| Crystal | Symmetry | Case | Method | Remark | Result |
|---|---|---|---|---|---|
| AuC2Nb4Si | P-6m2 | neutral antisite Si on the C sublattice, 32-atom simulation cell | r²SCAN | - | density of electronic states g(E) within roughly 0.4 eV on either side of the Fermi level 0.494 states/eV per atom |
| CuMnSeTe | Cm | neutral Mn monovacancy, 32-atom simulation cell | HSE | - | density of electronic states g(E) within roughly 0.4 eV on either side of the Fermi level 0.418 states/eV per atom; spin polarisation near the Fermi level 8.17 %; total magnetic moment per cell 4.493 Bohr magnetons; largest local spin magnetic moment μ_spin 4.391 Bohr magnetons |
| Hf2S2Se4Ta | P3m1 | neutral S monovacancy (next to 3 Ta), 36-atom simulation cell | rVV10 | - | density of electronic states g(E) within roughly 0.4 eV on either side of the Fermi level 0.271 states/eV per atom |
| CuIn3La3Pt2 | P31m | - | r²SCAN | - | density of electronic states g(E) within roughly 0.4 eV on either side of the Fermi level 0.522 states/eV per atom |
| PtSi3Y2 | P6/mmm | - | HISS+SOC | - | density of electronic states g(E) within roughly 0.4 eV on either side of the Fermi level 0.247 states/eV per atom |
| Pu3Al | P4mm | In substituting for Al, 1 in 8 | GGA-PBEsol | - | density of electronic states g(E) within roughly 0.4 eV on either side of the Fermi level 2.473 states/eV per atom; spin polarisation near the Fermi level -0.45 %; total magnetic moment per cell 0.170 Bohr magnetons; largest local spin magnetic moment μ_spin 3.749 Bohr magnetons |
| BaBi2Zn2 | I4/mmm | neutral Ba monovacancy, 25-atom simulation cell | HSE12s | - | density of electronic states g(E) within roughly 0.4 eV on either side of the Fermi level 0.262 states/eV per atom |
| Mo3Si4 | I4/mmm | neutral Si vacancy (10-fold site), 35-atom cell | r²SCAN | - | density of electronic states g(E) within roughly 0.4 eV on either side of the Fermi level 0.311 states/eV per atom |
| Heusler AlNbRu2 | - | substitutional vanadium on the Al site, substitution level 1/8 | WC | - | density of electronic states g(E) within roughly 0.4 eV on either side of the Fermi level 0.263 states/eV per atom; spin polarisation near the Fermi level 21.77 %; total magnetic moment per cell 1.2 Bohr magnetons; largest local spin magnetic moment μ_spin 0.858 Bohr magnetons |
| Au5Sn | R32 | - | vdW-DF2 | - | density of electronic states g(E) within roughly 0.4 eV on either side of the Fermi level 0.352 states/eV per atom |
| CMo5N7Nb3 | Pm | - | rev-vdW-DF2 | - | density of electronic states g(E) within roughly 0.4 eV on either side of the Fermi level 0.307 states/eV per atom |
| Ru5Ni3 | P3m1 | - | AM05 | - | density of electronic states g(E) within roughly 0.4 eV on either side of the Fermi level 1.220 states/eV per atom |
| ScTiMn4 | F-43m | neutral Ti-on-Sc antisite, 24-atom cell | r²SCAN | doubtful | density of electronic states g(E) within roughly 0.4 eV on either side of the Fermi level 0.751 states/eV per atom; spin polarisation near the Fermi level 38.78 %; total magnetic moment per cell 14.73 Bohr magnetons; largest local spin magnetic moment μ_spin 1.548 Bohr magnetons |
| Al2BaIn2Ir | Pmc2_1 | - | HSE | - | density of electronic states g(E) within roughly 0.4 eV on either side of the Fermi level 0.234 states/eV per atom; energy relative to the composition-weighted average of BaIrIn4 and BaIrAl4 in their Pmma forms 70.24 meV per atom |
| alpha-C2SiTi3 | - | - | HISS | - | density of electronic states g(E) within roughly 0.4 eV on either side of the Fermi level 0.242 states/eV per atom |
| In3NiSi2Y3 | P31m | - | DFT-LDA | - | density of electronic states g(E) within roughly 0.4 eV on either side of the Fermi level 0.485 states/eV per atom |
| Ba2MgAg3Sn4 | P-4m2 | neutral Ag vacancy (5-fold site), 30-atom cell | HSE | - | density of electronic states g(E) within roughly 0.4 eV on either side of the Fermi level 0.403 states/eV per atom |
| Y5Ga2Sn | Fmmm | neutral Sn vacancy, 32-atom cell | DFT-LDA | - | density of electronic states g(E) within roughly 0.4 eV on either side of the Fermi level 1.177 states/eV per atom |
| Ruddlesden-Popper Cu2F7K3 | - | neutral K monovacancy (12-fold site), 24-atom simulation cell | SCAN+rVV10 | - | density of electronic states g(E) within roughly 0.4 eV on either side of the Fermi level 0.113 states/eV per atom; spin polarisation near the Fermi level -98.97 %; total magnetic moment per cell 5 Bohr magnetons; largest local spin magnetic moment μ_spin 0.935 Bohr magnetons |
| Nb7Rh | R-3m | neutral Nb monovacancy (site 2 of 3), 32-atom simulation cell | HSE | - | density of electronic states g(E) within roughly 0.4 eV on either side of the Fermi level 0.707 states/eV per atom |
| CrB-type yttrium monosilicide | - | substitutional As on the Si site, substitution level 1/16 | OFR2 | - | density of electronic states g(E) within roughly 0.4 eV on either side of the Fermi level 0.517 states/eV per atom |
| YAuSi | P31m | neutral Y vacancy, 27-atom cell | TM | - | density of electronic states g(E) within roughly 0.4 eV on either side of the Fermi level 0.361 states/eV per atom |
| AgPd5Sn3 | P6_3/mcm | neutral Pd monovacancy (11-fold site), 36-atom simulation cell | GGA-PBEsol | - | density of electronic states g(E) within roughly 0.4 eV on either side of the Fermi level 0.361 states/eV per atom |
| WC-type niobium(III) nitride | P-6m2 | - | vdW-DF2 | - | density of electronic states g(E) within roughly 0.4 eV on either side of the Fermi level 0.146 states/eV per atom |